Simulation summary

YPdPtIn (P-3m1)
functional: r²SCAN
CIELAB lightness L*: 74
a* value: 3
CIE 1976 b* coordinate: 6
chroma in the CIE L*a*b* colour space: 7

Nb2IrSi2 (P4/mbm)
functional: r²SCAN
CIELAB lightness L*: 76
a* value: 1
CIE 1976 b* coordinate: 0.00
chroma in the CIE L*a*b* colour space: 1

Ca3PtSn5 (P-62m)
functional: r²SCAN
CIELAB lightness L*: 80
a* value: 1
CIE 1976 b* coordinate: 0.00
chroma in the CIE L*a*b* colour space: 1

Cs2KAg2F7 (I4/mmm)
functional: r²SCAN
CIELAB lightness L*: 53
a* value: 11
CIE 1976 b* coordinate: 79
chroma in the CIE L*a*b* colour space: 80

Pt6AlSn (P4/mmm)
functional: r²SCAN
CIELAB lightness L*: 83
a* value: 0.00
CIE 1976 b* coordinate: -2
chroma in the CIE L*a*b* colour space: 2

Fe2NiPt3 (P4/mmm)
functional: r²SCAN
CIELAB lightness L*: 83
a* value: 0.00
CIE 1976 b* coordinate: -2
chroma in the CIE L*a*b* colour space: 2

CeAm2N3 (Immm)
functional: r²SCAN
CIELAB lightness L*: 58
a* value: 0.00
CIE 1976 b* coordinate: -9
chroma in the CIE L*a*b* colour space: 9

Zr3NiIr2Ga3 (P-62m)
functional: r²SCAN
CIELAB lightness L*: 76
a* value: 3
CIE 1976 b* coordinate: -2
chroma in the CIE L*a*b* colour space: 3

Hf2ZrRhAu2Al3 (Amm2)
functional: r²SCAN
CIELAB lightness L*: 75
a* value: 5
CIE 1976 b* coordinate: -1
chroma in the CIE L*a*b* colour space: 5

Ga2TaNb2S6 (R32)
functional: r2SCAN+rVV10
CIELAB lightness L*: 68
a* value: 1
CIE 1976 b* coordinate: -2
chroma in the CIE L*a*b* colour space: 2

Ba2Au3Ga4Ge (P-4m2)
functional: r²SCAN
CIELAB lightness L*: 81
a* value: 0.00
CIE 1976 b* coordinate: 4
chroma in the CIE L*a*b* colour space: 4

Au3Sb (Pmmn)
functional: r²SCAN
CIELAB lightness L*: 88
a* value: 0.00
CIE 1976 b* coordinate: 4
chroma in the CIE L*a*b* colour space: 4

Ta3VFe2 (P4/mmm)
functional: r²SCAN
CIELAB lightness L*: 81
a* value: 0.00
CIE 1976 b* coordinate: 5
chroma in the CIE L*a*b* colour space: 5

Sc2NiGa3 (Cm)
functional: r²SCAN
CIELAB lightness L*: 75
a* value: 2
CIE 1976 b* coordinate: -2
chroma in the CIE L*a*b* colour space: 3

Ag4AuSb (Pm)
functional: r²SCAN
CIELAB lightness L*: 87
a* value: -1
CIE 1976 b* coordinate: 7
chroma in the CIE L*a*b* colour space: 7

Sr2GaSn3 (Pmm2)
functional: r²SCAN
CIELAB lightness L*: 76
a* value: -5
CIE 1976 b* coordinate: 5
chroma in the CIE L*a*b* colour space: 7

Ag2Au3Zn2 (Immm)
functional: r²SCAN
CIELAB lightness L*: 86
a* value: 3
CIE 1976 b* coordinate: 5
chroma in the CIE L*a*b* colour space: 6

Mg4IrBi (C2/c)
functional: r²SCAN
CIELAB lightness L*: 73
a* value: 2
CIE 1976 b* coordinate: -2
chroma in the CIE L*a*b* colour space: 3

BiMgTeO6 (P-31c)
functional: r²SCAN
CIELAB lightness L*: 48
a* value: -6
CIE 1976 b* coordinate: -2
chroma in the CIE L*a*b* colour space: 6

CaNiAl3 (I4mm)
functional: r²SCAN
CIELAB lightness L*: 78
a* value: 9
CIE 1976 b* coordinate: 0.00
chroma in the CIE L*a*b* colour space: 9

La12Ru6Sn (Im-3)
functional: r²SCAN
CIELAB lightness L*: 80
a* value: 2
CIE 1976 b* coordinate: 1
chroma in the CIE L*a*b* colour space: 2

Ti2Ni-type Hf2Rh
functional: r²SCAN
CIELAB lightness L*: 75
a* value: 3
CIE 1976 b* coordinate: -4
chroma in the CIE L*a*b* colour space: 4

PdAs2 (Pnnm)
functional: r²SCAN
CIELAB lightness L*: 79
a* value: 1
CIE 1976 b* coordinate: -3
chroma in the CIE L*a*b* colour space: 3

L10 PtCd
functional: r²SCAN
CIELAB lightness L*: 80
a* value: 1
CIE 1976 b* coordinate: 6
chroma in the CIE L*a*b* colour space: 6